Calculations on HfNb2MoC4 (C2/m) with MACE-MPA-0 (machine-learned potential) yield a cell volume per atom of 11.4 Å³ per atom.
Calculations on FePdSb4 (P2_1/c) with PET-OMat-S (machine-learned potential) yield a cell volume per atom of 22.2 Å³ per atom.